DFT results

PET-OMat-S (machine-learned potential) run on Pt9Ge5As (Pm), near pair finished: interaction energy of the pair (negative for attraction) = 0.009 eV
HSEsol run on Pd8Al7Ga (Fd-3m), far pair (remark: doubtful: it includes the strain energy of another functional's geometry) finished: interaction energy of the pair (negative for attraction) = 0.017 eV
GFN1-xTB (tight binding) run on Ga3Al10Zn2P6As9 (Cm), dopants on mutually distant sites finished: interaction energy of the pair (negative for attraction) = 0.064 eV
HSEsol run on Mn4LiCo7Si4 (Amm2), intermediate pair configuration (remark: doubtful: it includes the strain energy of another functional's geometry) finished: interaction energy of the pair (negative for attraction) = 0.273 eV
PBEsol run on Sr6Cd4GeP7 (C2/m), near pair (remark: doubtful) finished: interaction energy of the pair (negative for attraction) = 0.012 eV
optPBE-vdW run on La6Sc3Pd2Ir10Sb9 (C2), intermediate pair configuration (remark: doubtful: it includes the strain energy of another functional's geometry) finished: interaction energy of the pair (negative for attraction) = 0.068 eV
HISS run on WSi5C5N (P1), middle pair (remark: doubtful: it includes the strain energy of another functional's geometry) finished: interaction energy of the pair (negative for attraction) = 0.066 eV
PBEsol run on Ta4Nb2Si2C7P (P3m1), far pair (remark: doubtful: the cells may differ in a second way, such as a distortion that only some of them made, so their differences needn't come from the stated change) finished: interaction energy of the pair (negative for attraction) = -1.232 eV